Task: estimate the DFT (r2SCAN) result for FeRh6Zn5 (space group No. 71).
Answer: calculated bandgap energy 0.00 eV

Experimentally, SnWO4 (β, P213) has an optical gap of 2.91 eV (powder, microcubes).
Task: estimate the DFT (r2SCAN) result for SnWO4 (space group No. 65).
Answer: calculated bandgap energy 0.09 eV

Task: estimate the DFT (r2SCAN) result for Tb2GeB2O8 (space group Pbcn) (remark: 4f levels left out).
Answer: calculated bandgap energy 5.55 eV

Q: What does DFT (r2SCAN) give for Na2IrTeO6 (space group No. 146)?
A: The calculated bandgap energy is 0.53 eV.

Task: estimate the hybrid DFT (HSE06) result for Y2N (space group No. 164).
Answer: calculated bandgap energy 0.00 eV

Task: estimate the DFT (r2SCAN) result for CaNi (space group Cmcm).
Answer: calculated bandgap energy 0.00 eV

Task: estimate the DFT (r2SCAN) result for Au3Ga (space group No. 140).
Answer: calculated bandgap energy 0.00 eV

Q: What does hybrid DFT (HSE06) give for Ca2GeSi2 (space group No. 12)?
A: The calculated bandgap energy is 0.00 eV.

Task: estimate the hybrid DFT (HSE06) result for C11H10Cu2I2N2S (space group No. 2).
Answer: calculated bandgap energy 2.78 eV

Q: What does hybrid DFT (HSE06) give for Rb6PuO6 (space group No. 148)?
A: The calculated bandgap energy is 2.63 eV.

Task: estimate the DFT (r2SCAN) result for BaRhPuO6 (space group No. 163).
Answer: calculated bandgap energy 0.74 eV

Task: estimate the hybrid DFT (HSE06) result for Rb2PbPu3O12 (space group No. 166).
Answer: calculated bandgap energy 2.77 eV

Q: What does DFT (r2SCAN) give for Zr3Fe20B6 (space group No. 225)?
A: The calculated bandgap energy is 0.00 eV.

Task: estimate the hybrid DFT (HSE06) result for Sc3SbN2 (space group No. 194).
Answer: calculated bandgap energy 0.00 eV

Task: estimate the hybrid DFT (HSE06) result for Ca4HgBr8 (space group No. 12).
Answer: calculated bandgap energy 4.29 eV

Task: estimate the hybrid DFT (HSE06) result for CrPaF6 (space group No. 139).
Answer: calculated bandgap energy 3.39 eV

Q: What does hybrid DFT (HSE06) give for Cs2ThS3 (space group No. 12)?
A: The calculated bandgap energy is 3.63 eV.

Task: estimate the hybrid DFT (HSE06) result for Li2CeAcSe4 (space group No. 10).
Answer: calculated bandgap energy 2.45 eV

Experiment gives TlInSe2 (I4/mcm) a band gap of 1.21 eV (single crystal, indirect).
Q: What does hybrid DFT (HSE06) give for TlSe-type TlInSe2?
A: The calculated bandgap energy is 1.10 eV.

Q: What does DFT (r2SCAN) give for Na(O2)2 (space group No. 127)?
A: The calculated bandgap energy is 0.69 eV.

Q: What does hybrid DFT (HSE06) give for SrCdAsH (space group No. 186)?
A: The calculated bandgap energy is 1.82 eV.

Task: estimate the r2SCAN+U+rVV10 result for Cs2MnBr5 (space group No. 123).
Answer: calculated bandgap energy 0.68 eV

Q: What does hybrid DFT (HSE06) give for EuZnB5O10 (space group P21/c)?
A: The calculated bandgap energy is 3.14 eV.

Task: estimate the hybrid DFT (HSE06) result for LaGa2AlS6 (space group No. 15).
Answer: calculated bandgap energy 3.23 eV